Formula; Space group; System; Theory; Remark; Result
hydroxyl-covered monoclinic HfO2(-111) with OH densities of 2.3 nm⁻² (terminal) and 2.3 nm⁻² (bridging); -; "C atom (in C3H8HfN; bonded to 2 H, N and C) of the adsorbed product of the step O-H* + (O)2Hf(NEtMe)2* → (O)3Hf(NEtMe)* + HNEtMe (earlier: Hf(NEtMe)4 binds at O-H and loses NEtMe as HNEtMe, then the grafted group loses NEtMe as HNEtMe to another O-H), coverage 0.76 × 10¹⁴ cm⁻²"; r2SCAN ΔSCF on r2SCAN+rVV10 geometries; "its lab check passed, but had no case like this; the product may have lower forms"; core-level C 1s binding energy (from the vacuum level of the adsorbate-free surface, calibrated to one measured line) 290.84 eV
reaction MoO2I2(g) + H2O(g) → Mo(s) + 3/2 O2(g) + 2 HI(g); -; -; r2SCAN+rVV10//rev-vdW-DF2; this method missed its lab check, putting depositions too far uphill; "electronic reaction energy 7.86 eV; reaction free energy with each gas at 1 bar (200 °C) 6.71 eV; reaction free energy with each gas at 1 bar (300 °C) 6.53 eV; reaction free energy with each gas at 1 bar (400 °C) 6.34 eV"
amorphous form of InGaZnO4; -; "O atom (bonded to 3 In and 1 Ga; 3.10 Å from the defect) at interstitial H (charge -1; as H on metal; nearest metals Ga at 1.8 Å, In at 2.0 Å, Ga at 2.9 Å, In at 2.9 Å and In at 3.0 Å)"; r2SCAN; "such values missed their lab check; a learned potential made the glass; usually not the lowest form at this charge"; "quadrupole coupling C_Q of ¹⁷O -1.73 MHz; field-gradient asymmetry η 0.53"
polar Pca2₁ phase of Hf0.5Zr0.5O2 with 6.25 cat.% La and compensating vacancies on 1.56% of O sites; -; (001) film, in-plane biaxial strain -2%, a single quasi-random Hf15Zr15La2O63 configuration, best (lowest) unconstrained path found for reversing P in 32 f.u.; PBEsol; not checked against measurements; switching barrier 28.6 meV per formula unit
diamond (space group Fd-3m) doped with 1.56 at.% substitutional nitrogen on carbon sites (2.8×10²¹ atoms/cm³); -; periodic doping, neutral charge state, lattice vectors held at pristine r2SCAN values, 3m symmetry at the dopant; r2SCAN; not checked against measurements; calculated change in the band gap from the dopants' lattice strain alone -0.010 eV
wurtzite beryllium oxide; -; O-site F, lowest-energy configuration for each charge state; r2SCAN; not checked against measurements; "relaxation volume (charge +1, Fermi level at the valence band top) 2.1 Å³; relaxation volume (charge +1, Fermi level at the conduction band bottom) 10.0 Å³; slope of the formation energy with tensile biaxial strain in the (001) plane (charge +1, Fermi level at the valence band top) 8 meV/%; slope of the formation energy with tensile strain under uniaxial stress along [100] (charge +1, Fermi level at the valence band top) 3 meV/%"
hydroxylated (101) face of α-cristobalite SiO2 with 4.9 OH nm⁻² present as single silanols; -; band of the O-H stretch of weakly hydrogen-bonded OH bonded to Si (one mode per cell) at the reacting site before the step O-HfCl3* + H2S → O-HfCl2(SH)* + HCl (earlier: HfCl4 binds at O-H and loses Cl as HCl), in-plane cell area of 1.6 nm²; PBEsol; such values missed their lab check in r2SCAN+rVV10; harmonic wavenumber 3441 cm-1
wurtzite gallium nitride; P6_3mc, #186; missing Ga atom complexed with the H interstitial, charge 0, spin 1, about Cs symmetry, nucleus: Ga with 4 N at 1.93 to 1.94 Å, 1.94 Å from the atom with the most spin, mean of 2 alike; HSE06; -; "quadrupole coupling eQVzz/h of ⁶⁹Ga 9.99 MHz; field-gradient asymmetry η 0.24; net spin on the atom (in its Voronoi cell) -0.001 electrons; net s spin on the atom (in its PAW sphere) -0.005 electrons; net p spin on the atom (in its PAW sphere) -0.009 electrons; net d spin on the atom (in its PAW sphere) 0.010 electrons"
bare TiN(100); -; "surface Ti atom (bonded to 5 N, and to O of the adsorbate; 0.2 Å above the adsorbate-free surface's top heavy atom) beside intact adsorbed acetone, coverage 0.86 per nm²"; r2SCAN+rVV10; -; "shortest bond length Ti-N 2.13 Å; longest bond length Ti-N 2.32 Å; bond length Ti-O (to the adsorbate) 1.83 Å"
hexagonal HfB2 (hafnium diboride); P6/mmm, #191; Hf-site Cu, rich limits from the elemental reference phases or the onset of spontaneous vacancy formation, neglecting secondary compound phases; PBEsol on r2SCAN geometries; "not checked against measurements; may not be converged with the cell's size"; "solution energy (Hf-rich, Cu from bulk Cu) 4.96 eV; solution energy (B-rich, Cu from bulk Cu) 1.73 eV"
bare W(110) surface; -; "reaction [S]* + Hf(NEtMe)4 → NEtMe* + [S]Hf(NEtMe)3* (Hf(NEtMe)4 = tetrakis(ethylmethylamido)hafnium) at a full inhibitor layer of butanethiol (bound by BuSH → C4H9* + S* + ½ H2; 2.7 per nm²), 1.48 nm² slab cell, gas phase at 10 Pa"; transition-state theory on optB88-vdW//r2SCAN+rVV10; "not checked against measurements; an unconfirmed saddle; its electronic state is in doubt; the product can fall back, so it assumes a further step that takes 1 s; with estimated vibrations"; "log10 of the net rate per site in s⁻¹, ignoring competing reactions (150 °C) -9.2; log10 of the net rate per site in s⁻¹, ignoring competing reactions (250 °C) -11.4; log10 of the net rate per site in s⁻¹, ignoring competing reactions (350 °C) -12.8"
hexagonal Ru (ruthenium); P6_3/mmc, #194; open [1-100] step on the (0001) surface, non-reconstructed, one atomic layer in height; r2SCAN+rVV10 on rescaled PBEsol geometries; "not checked against measurements; run without spin, though a magnetic state lies lower; not resolved from the numerical error"; step-step repulsion coefficient A (in an energy per length of A/w² for terraces of width w) 227 meV Å
diamond cubic Si; Fd-3m; Zn on Si's site next to interstitial Fe, charge 0, spin 2, about Cs symmetry, nucleus: Si with 4 Si at 2.34 to 2.41 Å and 1 Fe at 2.48 Å, 2.48 Å from the atom with the most spin, mean of 2 alike; DD-PBE0 on HSE06 geometries; the isotropic part lacks core polarization; "isotropic ²⁹Si hyperfine coupling a 3.01 MHz; axial ²⁹Si hyperfine coupling b (A∥ = a + 2b) 1.10 MHz"
gaseous GaClBr2; -; name: dibromochlorogallium; PBE0-D3(BJ)//ωB97X-D3(BJ); -; vertical ionization energy 10.68 eV
gas-phase ion-pair formation e⁻ + ZnEt(OMe) → Zn(OMe)⁻ + C2H5⁺ + e⁻; -; -; B2GP-PLYP-D3(BJ)//ωB97X-D3(BJ); not checked against measurements; thermochemical threshold energy at 0 K 9.36 eV
the reaction WF3* → WF2* + F* on Si-terminated tetragonal WSi2(112); -; -; optB88-vdW//rev-vdW-DF2; this method puts whole depositions too far uphill; reaction energy (each species adsorbed separately) -1.34 eV
C14 Laves phase Na2Ba; P63/mmc; r2SCAN structure; r2SCAN + Boltzmann transport with a constant relaxation time; "this method missed its lab check on Hall coefficients for a constant mean free path; a lower, magnetic state may exist"; "ordinary weak-field Hall coefficient at 295 K (negative if electron-like) (field along a) -7.61 ×10⁻¹⁰ m³/C; ordinary weak-field Hall coefficient at 295 K (negative if electron-like) (field along c) -5.11 ×10⁻¹⁰ m³/C; ordinary weak-field Hall coefficient at 295 K (negative if electron-like) (averaged over directions) -6.77 ×10⁻¹⁰ m³/C"
CH3CH2OH_ads on cobalt (0001); -; -; rev-vdW-DF2; -; "zero-point energy change on adsorption 0.03 eV; net Bader charge on the adsorbate 0.00 e; work function change on adsorption (one adsorbate per 0.85 nm²) -1.11 eV; highest harmonic wavenumber of the adsorbate 3581 cm-1"
tetragonal (P42/nmc) HfO2 with Ti on 6.25% of the cation sites; -; clamped to the polar phase's (111) plane at -3% biaxial strain, in its own lowest orientation, one quasi-random Hf30Ti2O64 cell; PBEsol; "not checked against measurements; the tetragonal cell is distorted, and is tetragonal only on average"; calculated band gap (counting any defect levels) 3.37 eV
bare β-Ga2O3(010); -; "C atom (in C5HF6O2; bonded to O and 2 C) of reacted hexafluoroacetylacetone (enol) (split into C5HF6O2 (on Ga and O) and H (on O)), coverage 0.73 per nm²"; PBEsol ΔSCF on r2SCAN+rVV10 geometries; "not checked against measurements; the surface is metastable, as it has a lower form; other products may be lower; less sure, as electrons probably drifted into a level that the hole pulls down"; core-level C 1s binding-energy shift (relative to C bonded to O and 2 C in gaseous Hhfac, 1.31, 1.36 and 1.52 Å from its heavy neighbours) -0.99 eV
bare C54-TiSi2(001) slab; -; "reaction Ru(chd)(CO)3 → Ru(chd)(CO)2* + CO* (with further changes of bonds; Ru(chd)(CO)3 = tricarbonyl(1,3-cyclohexadiene)ruthenium), 1.57 nm² slab cell, gas phase at 10 Pa"; transition-state theory on rev-vdW-DF2//r2SCAN+rVV10; "this method missed its lab check on sticking probabilities; includes a rearrangement of the surface; other bonds change too; the adsorbed molecule has a nearly broken bond; the slab has a lower form; with estimated vibrations"; "Arrhenius activation energy of the reaction from the adsorbed state (250 °C) 0.72 eV; log10 of the rate constant of the reaction from the adsorbed state in s⁻¹ (250 °C) 6.2"
free-standing (011) slab of nonpolar orthorhombic (Pbcn) Hf0.5Zr0.5O2 with 7 cation layers; -; orientation given in the axes of a 4.9 × 5.7 × 5.2 Å cell, Hf planes alternating with Zr planes, both faces clean; r2SCAN+rVV10; not checked against measurements; effective coordination number in cation layer 7 (counted from the face with the higher vacuum level) 4.5
SiH4 on a hydroxylated hexagonal La2O3(0001) slab with 10.0 surface OH per nm²; -; coverage 0.83 × 10¹⁴ cm⁻², molecular state; rev-vdW-DF2//r2SCAN+rVV10; "not checked against measurements; one of several forms of this termination; the surface is metastable, as it has a lower form"; adsorption energy (negative if bound) -0.25 eV
excess oxygen atom in a-Ru72B28; -; in one cell, at the highest saddle of the easiest endless path, with nearby atoms B 1.41, Ru 2.00, Ru 2.13, Ru 2.33, Ru 2.45 Å away, without zero-point energy; PBEsol on rescaled r2SCAN geometries; "not checked against measurements; for H in metallic glasses such barriers are mostly above the measured ones; a learned potential made the glass"; "activation energy of permeation (per atom, from triplet O2 gas) 1.00 eV; activation energy of diffusion 1.58 eV"
0.25 ML O(fcc)/Ir(111)-(2×2); -; O atom (bonded to O, and to Ir of the surface) of intact adsorbed O3, coverage 0.98 × 10¹⁴ cm⁻²; r2SCAN+rVV10; at best metastable, as a reacted form is lower; "bond length O-O 1.43 Å; bond length O-Ir (to the surface) 1.94 Å; height above the adsorbate-free surface's top heavy atom 0.7 Å"
an O vacancy near the interface of amorphous HfO2 on monolayer WSe2; -; 6.3 Å into the amorphous HfO2 from interface 2, at a site bonded to 3 Hf, Fermi level at the VBM of monolayer WSe2, against O2 molecules; HISS; "one site in one model; not checked against measurements"; "formation energy (charge +1) 5.58 eV; formation energy (charge 0) 6.99 eV"
the aqueous cleavage of the Ge-Sn bond of GeF3-SnH3 (a cluster model of GeSn) by F⁻; -; 3 further explicit waters, etchant at 1 mol/L, associative path; r2SCAN-D4/SMD//B3LYP-D4; this method missed its lab check; "Gibbs energy of the fourth transition state relative to the separated reactants (Ge-O forms, 25 °C) 93.7 kJ/mol; Gibbs energy of the fourth intermediate relative to the separated reactants (with the bond broken and a new group on the center, 25 °C) 52.2 kJ/mol; Gibbs energy of the fifth transition state relative to the separated reactants (2 H transfers, 25 °C) 71.4 kJ/mol; Gibbs energy of the product complex relative to the separated reactants (25 °C) -12.9 kJ/mol"
amorphous In-Ga-Zn-O (In:Ga:Zn = 2:1:3); -; "In atom (bonded to 6 O; 2.88 Å from the defect) at interstitial H (charge -1; as a hydroxyl; nearest metals Zn at 2.5 Å, Zn at 2.6 Å, In at 2.7 Å, In at 2.9 Å and Zn at 2.9 Å)"; r2SCAN; "such values missed their lab check, which had only other elements; a learned potential made the glass; it may ionize in a larger cell; metals trap two of the electrons, and in HSE06 such forms are almost never as stable as charge +1"; "quadrupole coupling C_Q of ¹¹⁵In 118 MHz; field-gradient asymmetry η 0.49"
Al(CH3)BrCl* on Al-terminated Al3Ti(110); -; -; RPBE//rev-vdW-DF2; the same calculation in rev-vdW-DF2 missed its lab check; "adsorption energy (negative if bound) -0.96 eV; formation energy (against Al(s), HBr(g), CH4(g), HCl(g) and H2(g)) -2.39 eV"
amorphous In-Zn oxide (In:Zn = 1:1); -; "In atom (with a share of the trapped electrons; neighbours O at 2.11, 2.16, 2.16, 2.25 and 2.27 Å; nearest metal In at 2.82 Å; 3.74 Å from the defect) at an O vacancy holding one H (charge -1; as H on metal; the missing O was bonded to 1 In and 3 Zn; nearest metals Zn at 1.8 Å, Zn at 2.1 Å, In at 2.2 Å, Zn at 2.4 Å and Zn at 3.3 Å)"; LAK ΔSCF on r2SCAN geometries; "not checked against measurements; a learned potential made the glass; it may ionize in a larger cell; metals trap two of the electrons, and in HSE06 such forms are almost never as stable as charge +1; without the cell's charged background, about 0.2 eV higher per unit of positive charge"; core-level In 3d binding-energy shift (relative to its element's mean in the defect-free film) -0.58 eV
one Cu atom on suspended graphene bearing a triple-vacancy defect; -; -; r2SCAN+rVV10; this method missed its lab check; "binding energy (at its deepest site, against the free atom, positive if bound) 5.65 eV; energy relative to bulk Cu (at its deepest site) -1.51 eV; energy relative to an adatom on the pristine sheet (at its deepest site) -5.02 eV"